First-principles data

## Si0.5Ge0.5(100)-(2×1) fully H-terminated on the dimers, with 0.8 Cl per nm² on former H sites, recoil ejection of SiCl from the surface, single 8.045 eV recoil event, entire SiCl fragment knocked perpendicularly away from the surface, initially held by 3 Si–Ge bonds with its Si atom 1.94 Å lower than the highest atom, lateral cell area 1.22 nm², 0 K
r2SCAN molecular dynamics results
upward displacement of the SiCl after 128.96 fs: 3.53 Å
upward displacement of the SiCl after 164.16 fs: 4.00 Å

## rhombohedral Bi2Te3 (R-3m), Sc on Bi's site, with the pure elements as reservoirs
HSE06 results
remark: a hybrid suits this metal reservoir poorly; not checked against measurements
formation energy with the Fermi level at midgap: -2.92 eV
preferred defect charge q with the electron chemical potential at mid-gap: 0.00 e
ΔEf(q = 0) with the Fermi energy at the VBM: -2.92 eV

## aqueous-phase scission of the silicon–oxygen bond in Si(OH)2F-OSiH3 (a molecular model for SiO2) by the HF2⁻ ion, associative attack at 1 molar etchant, with 4 more water molecules included explicitly
ωB97M-V/SMD//B3LYP-D4 results
remark: this method missed its lab check
electronic part (gas phase) of the Gibbs activation barrier at 25 °C: -77.4 kJ/mol
continuum solvation contribution to the Gibbs energy of activation at 25 °C: 37.0 kJ/mol
vibrational zero-point term in the activation Gibbs energy at T = 25 °C: 15.0 kJ/mol
thermal correction to ΔH‡ at 25 °C (ZPE not included): -1.8 kJ/mol
−TΔ‡S (25 °C): 56.1 kJ/mol

## diffusion of the pair of substitutional Sb and a vacancy on Si sites along the coherent interface of C54 TiSi2(001) with O-terminated α-quartz SiO2(0001), lattice-matched with 1:1 surface cells at a relative rotation of 0.1°, SiO2 lattice strained -2.9% and -3.4%, lattice parameters ordered a < b < c
r2SCAN results
remark: this method missed its lab check; an idealized interface
migration energy barrier in the [110] direction: 2.11 eV
Em (in-plane, ⊥ [110]): 2.11 eV
lowest-direction migration energy relative to bulk: 1.22 eV
migration barrier in the easiest direction minus the bulk's, plus the segregation energy: -1.49 eV